cesium potassium nickel fluoride (Cs2KNiF6) [I4/mmm, tetragonal] by r²SCAN+U (remark: elastically unstable) => elastic constant C11 68.3 GPa, elastic constant C12 32.9 GPa, elastic constant C13 21.8 GPa, elastic constant C33 77.1 GPa, elastic constant C44 16.4 GPa, elastic constant C66 -38.1 GPa
niobium copper silicide (NbCuSi) [I4/mmm, tetragonal] by r2SCAN => elastic constant C11 304 GPa, elastic constant C12 140 GPa, elastic constant C13 134 GPa, elastic constant C33 326 GPa, elastic constant C44 110 GPa, elastic constant C66 169 GPa
chromium palladium telluride (Cr2Pd9Te) [P4/mmm, tetragonal] by r2SCAN => elastic constant C11 193 GPa, elastic constant C12 143 GPa, elastic constant C13 144 GPa, elastic constant C33 187 GPa, elastic constant C44 57.5 GPa, elastic constant C66 67.3 GPa
VCr4Ga intermetallic [C2/m, monoclinic] by r2SCAN => elastic constant C11 216 GPa, elastic constant C12 39.9 GPa, elastic constant C13 57.4 GPa, elastic constant C22 221 GPa, elastic constant C23 57.3 GPa, elastic constant C33 260 GPa
yttrium aluminum sulfide (YAlS3) [Pnma, orthorhombic] by r2SCAN => elastic constant C44 33.9 GPa, elastic constant C55 46.8 GPa, elastic constant C66 62.1 GPa
LaPdAuGa2 [P4/nmm] by r2SCAN => elastic constant C11 153 GPa, elastic constant C12 58.4 GPa, elastic constant C13 97.6 GPa, elastic constant C33 122 GPa, elastic constant C44 31.5 GPa, elastic constant C66 20.8 GPa
PdPtCuZn [F-43m] by r2SCAN => elastic constant C11 230 GPa, elastic constant C12 168 GPa, elastic constant C44 103 GPa
lanthanum manganese scandium sulfide (La2MnScS5) [Cmc21, orthorhombic] by r2SCAN => elastic constant C44 29.9 GPa, elastic constant C55 52.2 GPa, elastic constant C66 40.8 GPa